When Ga3Ge2IrMg3 (P-62m) is calculated with r2SCAN+SOC (remark: doubtful), the density of states within about 0.2 eV of the Fermi level is 0.372 states/eV per atom.

When AuInLiY (F-43m) is calculated with HSE06 hybrid DFT (remark: doubtful: the gap is so narrow that the bands may be inverted), the electron effective mass is 0.42 m_e.

We ran PBEsol+D3(BJ) on CH5NO2 (Pc) (at 4 GPa) and found that its volume is 7.1 Å³/atom.

We ran PET-OMAD-S (machine-learned potential) on InRu2Ta (Fm-3m) and found that its longitudinal speed of sound in a polycrystal is 5.351 km/s, its transverse speed of sound in a polycrystal is 2.916 km/s and its elastic Debye temperature is 387.6 K.